Crystal  Symmetry  System  Functional  Result
Zr2ScN3  P-3m1, trigonal  -  PET-MAD-S 1.6 (machine-learned potential)  V/N 11.8 Å^3/atom
Ni2ZrP2  I4/mmm, tetragonal  -  PBEsol  density of states N(E) averaged over approximately EF ± 0.2 eV 0.378 states/eV per atom; polarization-averaged intraband plasma energy 4.131 eV; ωp (basal plane) 4.101 eV; c-axis Drude plasma frequency 4.189 eV; direction-averaged ρλ 14.04 10⁻¹⁶ Ω m²; ab-plane ρ × λ 14.65 10⁻¹⁶ Ω m²
SnHfSi2O8  C2/m  -  LDA  V/N 9.8 Å^3/atom
Sn2HfO6  P-31m, trigonal  -  SevenNet-l3i5 (machine-learned potential)  ΔHf -2.20 eV/atom
GaAl2As2Bi  I-4m2, tetragonal  at the lattice parameters of GaAl2As2Sb  r2SCAN  average nearest-neighbor distance 2.501 angstrom; average Bi-site bond length (4 nearest neighbors) 2.656 angstrom
TiWC  I41md  -  HSE06  ΔHf -0.48 eV/atom
CuCNTe  P63mc, hexagonal  -  WC  V/N 22.8 Å^3/atom
Ga5N2P2As  Imm2  -  r2SCANh  calculated energy gap 1.37 eV